1. SrRbCl3 (R-3): r²SCAN+rVV10 magnetic moment 0.0 Bohr magnetons per atom
2. CrSr3N3 (P6_3/m): DFT (r2SCAN) magnetic moment 0.0 Bohr magnetons per atom